formula, symmetry, method, remark, magnetic moment [μB per atom]
MnCr2O2F4, P42/mnm, r2SCAN+U, -, 0.00
Cu2BeS2, I-42d, r2SCAN+rVV10, -, 0.00
LiCo2P2, I4/mmm, r2SCAN meta-GGA, the magnetic order is undecided, 0.06
Nd3Pt7Sb4, C2/m, r2SCAN meta-GGA, 4f moments left out, 0.00
NaIrSe2, Fd-3m, r2SCAN meta-GGA, -, 0.00
MnFeCoB, F-43m, r2SCAN meta-GGA, -, 0.00
TlHgO2, C2, r2SCAN meta-GGA, -, 0.00
KSbO3, P-31m, r2SCAN meta-GGA, -, 0.00